Simulation summary

Calculations on a free-standing 2D crystal of NbMoS4 (niobium molybdenum sulfide) (space group Cm) (2-layer slab) with PBE+D3(BJ) yield a density of states within about 0.2 eV of the Fermi level of 0.490 states/eV per atom.